Calculated properties

* a-GaZnO (Ga:Zn = 2:1), O atom (bonded to 2 Ga and 1 Zn; 2.69 Å from the defect) at an O vacancy with one H 4.1 Å away (charge -1; as H on metal; the missing O was bonded to 2 Ga and 1 Zn; the metals nearest to the vacant site are Zn at 1.3 Å, Ga at 1.4 Å, Ga at 2.5 Å, Ga at 3.3 Å and Ga at 3.7 Å): r2SCAN (remark: such values missed their lab check; a learned potential made the glass; metals trap two of the electrons; includes a lasting rearrangement of the glass) ¹⁷O quadrupole coupling constant (C_Q) 3.76 MHz, quadrupole asymmetry parameter η 0.30
* clean Si(001)-2×1, strained by +3.0% in its plane, neutral Sb atom on Si's site, 2.51 nm² cell: rev-vdW-DF2//r2SCAN+rVV10 (remark: r2SCAN+rVV10 missed its lab check; a bare dimer is flat rather than buckled in some state; a structure isn't fully relaxed; on this stretched face a flat dimer may be lower; the reference has a trapped carrier, so it depends on that one's depth) layer-9-to-top-layer segregation energy, negative values favour segregation -1.38 eV, E$_{seg}$(9→3), site below a dimer row, negative = favourable -0.07 eV
* zinc-blende InP (space group F-43m), O on P's site next to Si on In's site, charge +1, spin 1/2, about Cs symmetry, nucleus: In with 3 P at 2.54 to 2.56 Å, with the most spin, mean of 2 alike: DD-PBE0 on HSE06 geometries (remark: this charge is never the stable one) Voronoi spin population of the atom 0.201 electrons
* Ge(111), with one H on each top Ge atom, band of the symmetric Hf-N stretch of N bonded to two C and Hf (mixed with the rock of CH3 bonded to N; symmetric N-C stretch of CH3 bonded to N; one mode per cell) at the reacting site after the step Ge-H* + Hf(NMe2)4 → Ge-Hf(NMe2)3* + HNMe2, 1.2 nm² cell: rev-vdW-DF2 (remark: not checked against measurements; the product may have lower forms) infrared intensity per cell for polarization perpendicular to the surface 1.3 km/mol
* rutile SnO$_2$, substitutional C on the O site, net spin moment: 0 μB for charge +4, 1 μB for charge +3, metastable defect configuration for charge +3: DD-r2SCAN (remark: it has rearranged away from the named sites; one charge is never the lowest (negative U); the same atoms are lower as another defect; an unsure charge correction; from an extrapolated curve; such values missed their lab check) ΔE$_{rel}$ at q = +3, initial geometry q = +4 0.85 eV, Huang-Rhys parameter for charge state +3, from the relaxed geometry of charge state +4 27
* GaN (gallium nitride), substitutional Sc on the Ga site complexed with substitutional Mn on the Ga site, charge 0, spin 2, about Cs symmetry, nucleus: Mn with 4 N at 1.92 to 2.04 Å, part of the defect and with the most spin: HSE06 Voronoi spin population of the atom 3.794 electrons, s contribution to the site's PAW-sphere spin magnetisation 0.025 electrons, atomic p spin population ρ$_p$ (PAW sphere) 0.054 electrons, d-orbital spin population in the atom's PAW sphere 3.628 electrons
* gaseous AlH(OtBu), name: (tert-butoxo)hydridoaluminium: G0W0@ωB97X-D3(BJ)//ωB97X-D3(BJ) (remark: not checked against measurements) ionization energy of occupied level 1, counted from the highest, degenerate levels grouped 7.8 eV, ionization energy of occupied level 2, counted from the highest, degenerate levels grouped 10.5 eV, ionization energy of occupied level 3, counted from the highest, degenerate levels grouped 11.0 eV, ionization energy of occupied level 4, counted from the highest, degenerate levels grouped 11.8 eV, ionization energy of occupied level 5, counted from the highest, degenerate levels grouped 12.5 eV, ionization energy of occupied level 6, counted from the highest, degenerate levels grouped 12.7 eV
* S migration toward the interior of iridium at its stepped (211) surface, 1.4 sulfur atoms nm⁻², surface to subsurface (depth ≤ 2.15 Å), most stable site in each region: r2SCAN+rVV10 on rescaled rev-vdW-DF2 geometries (remark: not checked against measurements; the saddle leads to a state with a displaced host atom) effective barrier for the overall process, ZPE not included 4.30 eV
* a-InGaZnO$_4$ functionalized with OH at 6.9 groups/nm², surface O atom (bonded to Zn and Ga, and to Si of the adsorbate; 0.5 Å below the adsorbate-free surface's top heavy atom) beside intact adsorbed SiH2(NEt2)2, adsorbed at a surface density of 0.43 × 10¹⁴ per cm²: HSE06 ΔSCF on r2SCAN+rVV10 geometries (remark: its lab check passed, but had no case like this; one small patch, and a learned potential made the glass; the surface is metastable, as it has a lower form; at best metastable, as a reacted form is lower; a bond of the surface opens) BE(O 1s) relative to E$_{vac}$ of the surface prior to adsorption (single-line experimental calibration) 535.38 eV, XPS chemical shift of O 1s from the substrate component 0.85 eV
* In3AlAs4 (space group P-43m), vanadium (V, which isn't a vacancy) on In's site, an ordered alloy: HSE06 nearest-neighbour distance d$_{NN}$ of V (neighbour: As), charge 0 2.50 Å, distance of the V atom from the lattice site, charge 0 0.01 Å
* cleavage of Ge–O in Ge(GeH$_3$)$_2$(OH)–OGeH$_3$ by HF$_2$⁻ (aq.), native Ge oxide cluster model, 3 additional explicit water molecules, 1 M etchant, associative mechanism: B3LYP-D4/C-PCM (remark: this method missed its lab check) Gibbs energy change at 25 °C on going from the structure at the foot of the ωB97M-V barrier to the one at its top 42.7 kJ mol⁻¹
* [Mn(CH$_2$N$_5$)$_2$(H$_2$O)$_4$](aq), octahedral, sextet, ligand bound by 2 ring N; ligand, in any protonation state: 5-aminotetrazolate: B3LYP-D4/C-PCM with 12 explicit outer waters avg. d(Mn–N_ring) 2.208 Å, mean Mn–O(H2O) bond length 2.273 Å, number of H-bonds donated by the solute to the outer waters 6, hydrogen-bond number N$_{HB}$ (donor: outer waters, acceptor: solute) 7
* Cu$_2$O (copper oxide) (space group #224), H interstitial complexed with substitutional Cl on the O site, C1-symmetric defect with net charge -2: r2SCAN (remark: the structure may be metastable in r2SCAN) shortest H–Cu bond length at the defect 1.546 Å, total spin moment m$_{spin}$ 0 μB
* CHOH adsorbed on Mo(321) already carrying 3.0 (CH$_3$)$_3$CN adsorbates per square nanometre, lateral cell area: 1.67 nm²: rev-vdW-DF2 (remark: the layer rearranges into a lower form than its reference; the search may have missed a lower arrangement of the layer) net Bader charge of the adsorbate -0.97 e, ΔΦ (after minus before adsorption) -0.10 eV, maximum harmonic vibrational wavenumber of the adsorbate 3456 cm⁻¹
* hydroxylated monoclinic ZrO$_2$($\bar{1}$11), with 4.5 bridging OH per nm², reaction O-AlMe(OiPr)* + H2O → O-Al(OH)(OiPr)* + CH4 (co-reactant's ligand exchange; following O-H* + AlMe2(OiPr) → O-AlMe(OiPr)* + CH4; the grafted Al is bonded to two O of the surface), lateral cell size 1.33 nm²: r2SCAN+rVV10 final-state Al–O bond length (new bond) 1.75 Å
* hydroxylated α-Al$_2$O$_3$(0001) surface with 15.3 nm⁻² of bridging OH, reaction O-H* + Ta(NtBu)(NMe2)3 → O-Ta(NtBu)(NMe2)2* + HNMe2 (first ligand exchange), lateral cell size 1.37 nm²: r2SCAN+rVV10 (remark: other bonds change too) ZPE correction to the reaction energy from separated reactants to separated products 0.00 eV
* a-InGaO (In:Ga = 2:1), O atom (bonded to 3 In and 1 Ga at 2.08 to 2.15 Å), undefected host, quenched structure no. 8: HSE06 on r2SCAN geometries (remark: such values missed their lab check; a learned potential made the glass) ¹⁷O quadrupole coupling constant (C_Q) -2.79 MHz
* Pt(CO)_ads → Pt_ads + CO_ads on platinum (111): RPBE//rev-vdW-DF2 forward barrier E$_a$,fwd, referenced to the adsorbed reactant 0.84 eV
* bixbyite In$_2$O$_3$, O interstitial complexed with the H interstitial, net spin moment: 1 μB for charge +2, 0 μB for charge +1, metastable defect configuration for charge +1: r2SCAN (remark: the pair isn't bound at some charges; from an extrapolated curve; such barriers missed their lab check, and real ones can be far lower) height of the crossing point above the initial-state minimum in the configuration coordinate diagram, electron capture at q = +2 0.07 eV, E$_b$ (Marcus), electron capture, q = +2 0.16 eV
* a-InZnO (In:Zn = 2:1), O atom (bonded to 3 In and 1 Zn at 1.92 to 2.64 Å), undefected host, quenched structure no. 3: r2SCAN (remark: such values missed their lab check; a learned potential made the glass) ¹⁷O quadrupole coupling constant (C_Q) 2.52 MHz, quadrupole asymmetry parameter η 0.32
* NbAl$_3$ intermetallic (space group #139), substitutional Mo on the Nb site, Δμ$_i$ ≤ 0 and vacancy E$_f$ ≥ 0 as the only bounds on the rich limits, no limits from other compounds: RPBE on r2SCAN geometries (remark: not checked against measurements) heat of solution of bulk molybdenum at the Nb-rich limit 0.46 eV, heat of solution of bulk molybdenum at the Al-rich limit -1.21 eV
* a CuInP2S6-type monolayer of CuYP2S6, in a form that is antipolar, with alternate rows of cells reversed, on the polar form's lattice: PBEsol (remark: not checked against measurements) total-energy difference E$_{tot}$ − E$_{tot}$(polar) -48.4 meV per 10-atom cell
* clean monoclinic HfO$_2$(001), ordered monolayer of the thiol C11H22S (R-SH → RS* + H*, R = undec-10-enyl, H* on a surface anion): rev-vdW-DF2 (remark: this kind of calculation missed its lab check; at one density or more, includes a rearrangement of the surface) grafting density σ with the lower energy per molecule (tested at 2.53 and 3.79) 2.53 molecules/nm²
* clean GaP(110) surface, reaction H2Se(g) → SeH* + H* (dissociative adsorption; SeH goes to the Ga atom and H to the P atom) at two bonded surface atoms (bare Ga and bare P), lateral cell size 1.25 nm²: RPBE//r2SCAN+rVV10 (remark: not checked against measurements) ΔE$_{ads}$ of the pre-reaction complex (negative when bound) -0.33 eV, product energy relative to the isolated reactants -0.77 eV
* a-InGaO (In:Ga = 1:5), O atom (bonded to 1 In and 2 Ga; 2.77 Å from the defect) at an O vacancy (charge +2; the missing O was bonded to 1 In and 2 Ga; nearest metals Ga at 2.5 Å, In at 2.7 Å, In at 3.4 Å, Ga at 3.6 Å and Ga at 3.7 Å): HSE06 on r2SCAN geometries (remark: such values missed their lab check; a learned potential made the glass; includes a lasting rearrangement of the glass) ¹⁷O quadrupole coupling constant (C_Q) 6.52 MHz
* anatase TiO2 (space group I41/amd), N on O's site next to N on O's site, charge +1, spin 1/2, about Cs symmetry, nucleus: Ti with 5 O at 1.93 to 2.01 Å and 1 N at 2.05 Å, 2.05 Å from the atom with the most spin: r2SCAN on HSE06 geometries (remark: hardly checked against measurements for such a metal; this charge is never the stable one; the orbital term is left out, and may be large; in a test radical the isotropic part was over 25% off the all-electron value) ⁴⁷Ti anisotropic hyperfine coupling b (A∥ = a + 2b) 2.59 MHz
* CH on Se's site in free-standing monolayer GaSe: HSE06 (remark: such sites, shapes and spins missed their lab check) net spin polarization N_↑ − N_↓ in the +1 charge state 0.0 μB, net spin polarization N_↑ − N_↓ in the 0 charge state 1 μB, net spin polarization N_↑ − N_↓ in the -1 charge state 0.0 μB
* α-cristobalite SiO2(101) with 4.9 single silanols per nm², reaction O-H* + Mn(iPr-amd)2 → O-Mn(iPr-amd)* + HiPr-amd (first ligand exchange; iPr-amd = N,N'-diisopropylacetamidinato), 1.63 nm² cell: r2SCAN+rVV10 (remark: a second program differs on some of this step's energies) ZPE correction to the reaction energy, separated reactants → separated products 0.04 eV
* O_3≡Si• defect near the SiO$_2$/Si(001) interface (model 2), 2.6 Å into the amorphous SiO2 from interface 1, total charge 0, reaction: Si-H + H2S → Si-SH + H2: HSE06 + transition-state theory with a kT/h prefactor (remark: one path at one site in one model; more than one step, with one saddle converged; not checked against measurements) common logarithm of the forward rate coefficient in s⁻¹, with zero-point correction, at 125 °C -17.5, common logarithm of the forward rate coefficient in s⁻¹, with zero-point correction, at 400 °C -4.9, log10 of the ZPE-corrected reverse rate constant in s⁻¹ at 125 °C -16.2, log10 of the ZPE-corrected reverse rate constant in s⁻¹ at 400 °C -4.1
* CaMgSi$_2$O$_6$ in non-crystalline form, reaction Mg-O + HF → Mg-F + H-O of one molecule with one Mg-O bond, reaction product at a typical 1.97 Å bond, attacked Mg 4-fold coordinated by O, leaving O bound to 1 Si and 2 Mg at 112° and 125° to the bond: r2SCAN+rVV10 (remark: a learned potential made the glass; other bonds change too; the molecule falls apart with no barrier; the attacked bond doesn't fully break) net Bader charge of the magnesium atom under attack 1.69 e, Bader charge q(O) of the leaving atom -1.56 e, Bader charge of the molecule-derived F -0.84 e, Bader charge on the transferred H atom 0.68 e
* β-Si$_3$N$_4$(0001) surface with 6.0 NH$_2$/nm² and 6.0 NH/nm², reaction N-H* + As(NMe2)3 → N-As(NMe2)2* + HNMe2 (first ligand exchange), lateral cell size 1.50 nm²: RPBE//r2SCAN+rVV10 (remark: r2SCAN+rVV10 missed its lab check on barriers; includes a rearrangement after desorption) overall kinetic barrier (largest E$_{later}$ − E$_{earlier}$ over all pairs of states, counting desorption) 2.02 eV
* the second transition state in the aqueous cleavage of the Ge-Ge bond of GeH2(GeH3)-GeH3 (a cluster model of germanium) by OH⁻, 4 further explicit waters, etchant at 1 mol/L, direct path with no adduct; at this point: H transfer: B3LYP-D4/C-PCM internuclear distance of the scissile Ge–Ge bond to the leaving group 4.206 Å, absolute value of the imaginary frequency 1319 cm⁻¹